First-principles data

Crystal; Symmetry; System; Theory; Result; experimental value
Na2MnCl4; Pbam; (010) surface plane, 5.9 Å thick film; revPBE; maximum atom-resolved spin moment 4.522 μB; -
B20 NiSi; P213; (001) surface plane, 6.7 Å thick film; vdW-DF2; E_vac − E_F 4.62 eV; NiSi (Pnma): work function = 4.82 eV